Simulation summary

Q: What does RPBE ΔSCF on r²SCAN+rVV10 geometries give for a surface Mo atom (bonded to 2 H and 10 Mo, and to As of the adsorbate; 0.1 Å above the adsorbate-free surface's top heavy atom) beside reacted AsH3 (split into As (on Mo) and 3 × H (on Mo)) on clean (110) surface of molybdenum (adsorption density 0.89 nm⁻²) (remark: its lab check passed, but had no case like this; other products may be lower)?
A: The BE(Mo 3d5/2) relative to the Fermi edge with single-line experimental calibration is 227.91 eV and the Mo 3d5/2 core-level shift with respect to the substrate line is 0.01 eV.